Computed values

Within scalar-relativistic Hartree-Fock, the isolated neutral O–Se diatomic system (lowest electronic state found, head-on collision, vs. center-of-mass energy) (remark: not checked against measurements) is found to have a distance of closest approach r_0 at E = 1 eV of 1.363 Å, a distance of closest approach r_0 at E = 3 eV of 1.302 Å, a distance of closest approach r_0 at E = 10 eV of 1.184 Å, a distance of closest approach r_0 at E = 30 eV of 1.033 Å, a distance of closest approach r_0 at E = 100 eV of 0.830 Å and a distance of closest approach r_0 at E = 300 eV of 0.616 Å.

dissociation of adsorbed C2H4 into adsorbed CH2CH and an adsorbed H atom on Si-terminated IrSi(011) (axes b < a < c) was studied in rev-vdW-DF2, where its d(C–H) at the transition state for the bond being cleaved equals 1.67 Å, its transition-state imaginary-mode wavenumber with immobile slab atoms, sign dropped equals 720 cm^-1, its q_ads(TS), net Bader charge equals -0.76 e and its zero-point energy contribution to the forward activation barrier equals -0.14 eV.